Simulation summary

V_O near the interfaces of SiO₂ on polar-terminated Al₀.₂₅Ga₀.₇₅N, SiO₂/Al₀.₂₅Ga₀.₇₅N interface #2 (N-polar, (000-1)), 5.8 Å on the amorphous SiO₂ side, bonded to 2 Si
functional: HISS
remark: one site in one model; a metastable level in HSE06; a nearby site is lower; a lower state of another sort isn't counted; the same calculation in HSE06 missed its lab check
E(+1/0) − E_V, with E_V of Al₀.₂₅Ga₀.₇₅N: 1.60 eV